Calculated properties

## Sc2F3Br3 (R3, no. 146), two-dimensional crystal, 1L
LDA results
remark: doubtful
valence band maximum below the vacuum level: 6.65 eV

## HfSeTe, two-dimensional crystal
PBEsol results
remark: doubtful
electron work function: 4.87 eV

## Co (Fm-3m, no. 225), substitutional Mn (Mn_Co), dopant: Mn, 12.5%
PBEsol results
spin polarisation near the Fermi level: -26.26 %
total spin magnetic moment of the cell: 12.84 μ_B
largest single-site spin moment (m_max): 2.076 μ_B

## Ge7Si (Pmn21, no. 31), neutral Ge monovacancy (V_Ge) (site 2 of 7), 32-atom host supercell
r2SCAN results
remark: doubtful
total spin magnetic moment of the cell: 0.242 μ_B
largest single-site spin moment (m_max): 0.023 μ_B

## ZnSiN2(11-20) surface (R-3m, no. 166), 4.3-Å-thick slab
PBE results
electron work function: 4.50 eV

## ZrTaC2(11-20) surface (R-3m, no. 166), 8.0-Å-thick slab
PBEsol results
electronic DOS in a window of about ±0.2 eV centered on the Fermi energy: 0.295 states/eV per atom

## B20 NiSi (P213), (001) surface, 4.5 Å film
PBEsol results
electron work function: 4.80 eV
experimental value: NiSi (Pnma): work function 4.84 eV (approximate value)

## Ge2Sb2Te5(010) surface (Cm, no. 8), 6.0-Å-thick slab
PBEsol results
computed direct band gap: 0.505 eV
experimental value: bulk Ge2Sb2Te5 (hexagonal, P-3m1): optical gap 0.5 eV

## MgCd3S4 (P21/m, no. 11), substitutional P on the S site (P_S) (next to 6 Cd), 1 of 16 replaced
LAK results
remark: doubtful: the moment doesn't fit the electron count, so bands are partly filled on this k-mesh
total spin magnetic moment of the cell: 0.778 μ_B
largest single-site spin moment (m_max): 0.205 μ_B

## YCI, two-dimensional crystal
revPBE results
electron work function: 4.34 eV

## millerite (NiS) (R3m, no. 160), (11-20)-oriented surface, 14.1-Å-thick slab
optB86b-vdW results
remark: doubtful: it includes the strain energy of another functional's geometry
surface energy: 0.91 J/m2

## PtS2 (P-3m1), sheet, 3 layers
HSE06 results
computed direct band gap: 1.753 eV

## CaMg2Bi2(11-20) surface (P-3m1, no. 164), 4.8-Å-thick slab
PBE results
computed direct band gap: 1.242 eV

## TiAl2, (001) film, about 12 Å thick
PBE results
electron work function: 4.22 eV

## InTe (R3m, no. 160), two-dimensional crystal, N = 2 layers
PBE+D3(BJ) results
hole effective mass m_h* harmonically averaged over directions: 1.084 m_0

## Mo6PtAl (Pm-3), Cu substituting for Pt, 1 in 4
r2SCAN results
cell parameter a: 4.961 Å
average distance from the dopant site to its 12 nearest neighbors: 2.754 Å
volume change per atom: -0.690 %

## Cd5S4Se (Imm2, no. 44)
PET-MAD-S 1.6 (machine-learned potential) results
enthalpy of formation: -0.81 eV/atom

## GaVC2(11-20) surface (P63mc, no. 186), 8.2-Å-thick slab
PBE results
CBM depth below vacuum: 3.89 eV

## hexagonal GaTe (P63/mmc), sheet, 2 layers
r2SCAN+D3(BJ) results
valence band maximum below the vacuum level: 5.14 eV
experimental value: GaTe (C2/m): ionisation energy 4.95 eV

## TaWN2 (P-6m2, no. 187)
rev-vdW-DF2 results
electronic DOS in a window of about ±0.2 eV centered on the Fermi energy: 0.429 states/eV per atom
average v_F: 5.345 10⁵ m/s

## HfZr, (11-20) film, about 8 Å thick, with Ga for the outermost Hf
r2SCAN results
electronic DOS in a window of about ±0.2 eV centered on the Fermi energy: 1.202 states/eV per atom

## CaF2-type NiSi2, substitutional Pt on the Ni site (Pt_Ni), 1 of 8 replaced
PET-OMat-S (machine-learned potential) results
ΔE_sub: 0.01 eV

## SnW3O8 (Immm, no. 71)
PBEsol results
incompressibility: 237 GPa

## LuSc5Ta2O14 (C2, no. 5)
PBE results
remark: doubtful
m_e*: 2.29 m_0